Computed values

Within r2SCAN+rVV10//rev-vdW-DF2, AlH(CH3) adsorbed on Al-terminated γ-TiAl(110) precovered with 4.4 N(CH3)2 per nm² (1.37 nm² cell) (remark: the same calculation in rev-vdW-DF2 missed its lab check on clean surfaces; the layer rearranges into a higher form than its reference, and a lower one may exist; the slab's lower magnetic state isn't used) is found to have a formation energy (against Al(s) and CH4(g)) of -0.73 eV and a change in adsorption energy from the clean surface (positive if weaker) of -0.35 eV.

An O atom (of a hydroxyl; neighbours In at 2.18 Å (which has 5 O), In at 2.18 Å (6 O), In at 2.39 Å (6 O); H at 0.976 Å; 0.98 Å from the defect) at interstitial H (charge +1; as a hydroxyl; nearest metals In at 2.5 Å, In at 2.6 Å, In at 2.7 Å, Ga at 2.8 Å and Ga at 2.8 Å) in a-InGaO (In:Ga = 1:1) (1 eV broadening, energy scale calibrated to ZnO's measured peak) was studied in r2SCAN with half a core hole (remark: not checked against measurements; a learned potential made the glass; includes a lasting rearrangement of the glass), where its peak cross-section of the O K-edge absorption (1st of 2 peaks) equals 0.90 Mb and its peak cross-section of the O K-edge absorption (2nd of 2 peaks) equals 1.43 Mb.

Within HSE06 on r2SCAN geometries, an O atom (bonded to 1 In, 1 Ga and 1 Zn; 2.93 Å from the defect) at interstitial H (charge -1; as H on metal; nearest metals Zn at 1.6 Å, Zn at 1.7 Å, Ga at 2.5 Å, Zn at 2.5 Å and Ga at 3.0 Å) in amorphous In-Ga-Zn oxide (In:Ga:Zn = 2:1:3) (remark: such values missed their lab check; a learned potential made the glass; usually not the lowest form at this charge) is found to have a quadrupole coupling C_Q of ¹⁷O of -6.22 MHz.

gaseous CHCl2I (name: dichloroiodomethane) was studied in binary-encounter-Bethe (BEB) theory on G0W0 levels//ωB97X-D3(BJ) (remark: not checked against measurements), where its electron energy at the peak of the ionization cross section equals 64 eV.